Computed values

Q: What does LAK on r2SCAN geometries give for InAs (F-43m) with Se on 1.56% of the As sites (2.8×10²⁰ cm⁻³) (periodic array of neutral dopants, at the undoped r2SCAN+rVV10 lattice, no spin-orbit coupling) (remark: the same calculation in HSE06 missed its lab check; the sampled k-points may miss some valleys)?
A: The increase in the absorption threshold energy on adding the same number of electrons to the undoped host in jellium is 1.149 eV, the optical effective mass m*_opt of the dopant-free host with as many extra electrons and a uniform neutralizing background is 0.242 mₑ and the unscreened ħω_p (undoped host, same electron count, jellium background) is 1.26 eV.

Q: What does PBEsol (partly with r2SCAN force constants) + T-matrix and Boltzmann transport give for H on C's site in 3C-SiC (F-43m) (charge +1, H relaxed off the site, like an interstitial beside a vacancy, no free-carrier scattering) (remark: the same calculation in r2SCAN missed its lab check on dopants that give free carriers; the defect's scattering is probably a little low; may not be converged in the phonon mesh; from a small supercell, whose images affect the defect strongly)?
A: The defect density required to reduce the lattice thermal conductivity by 10% at 300 K is 2.2e+18 cm⁻³ and the defect density required to reduce the lattice thermal conductivity by 50% at 300 K is 3.9e+19 cm⁻³.